## amorphous oxide with a metal composition of In:Ga:Zn = 1:3:6, Zn atom (bonded to 4 O at 1.89 to 2.00 Å), quenched structure 4, no defects
DFT (r2SCAN) results
remark: such values missed their lab check; a learned potential made the glass
QCC C_Q for Zn-67: -26.3 MHz
EFG asymmetry parameter η: 0.52

## cuprite (Cu2O), H_i–H_i center, global-minimum configuration found for each charge state
HSEsol results
remark: the supercell may bias an open shell's anisotropy; not checked against measurements
lower bound over defect orientations of the formation energy change per unit tensile biaxial strain in the (001) plane, charge +1, Fermi level at VBM: -44 meV/%
maximum dE_f/dε over defect orientations for biaxial tensile strain in the (001) plane, q = +1, EF at the VBM: 0 meV/%
minimum ∂E_form/∂ε over orientations, uniaxial tension along [110] with lateral relaxation, charge state +1, Fermi level at Ev: -22 meV/%
upper limit over orientations of the formation energy vs. tensile strain slope, uniaxial stress along [110], charge +1, Fermi energy at the valence band edge: 9 meV/%

## alpha-quartz SiO2, K_i center, charge +1, atom: Si with 4 O at 1.59 to 1.64 Å, 3.0 Å from the defect
HSE06 ΔSCF on r²SCAN geometries results
remark: such values missed their lab check; the frozen core may make Si's shifts 10 to 20% too large
Si 2p core-level shift (CLS) referenced to the ideal bulk crystal: 1.15 eV

## amorphous Al2O3 with 7.2 OH per 100 Å² of surface, H2O adsorbed on a full inhibitor layer of acetylacetone (enol) (bound by Hacac + OH* → C5H7O2* + H2O; 3.6 per nm²), slab cell with a surface area of 1.11 nm²
HSE06-D3(BJ)//r²SCAN+rVV10 results
remark: r2SCAN+rVV10 missed its lab check on layers' densities and losses; one patch of a glass that a learned potential made; the slab has a lower form
non-dissociative adsorption energy (negative if bound): -0.79 eV